DFT results

We ran ωB97X-D3(BJ) on the protonolysis reaction TiF₄(g) + CH₃SH(g) → Ti(CH₃S)F₃(g) + HF(g) and found that its d(Ti-F) for the reacting bond of reactant 1 is 1.74 Å, its Ti-F Mayer BO (reacting bond, reactant 1) is 0.98, its q(Ti) (Hirshfeld, reactant 1) is 0.84 e, its d(H–S) of the reacting bond in the second reactant is 1.34 Å and its Mayer bond order of the second reactant's reacting hydrogen–sulfur bond is 0.98.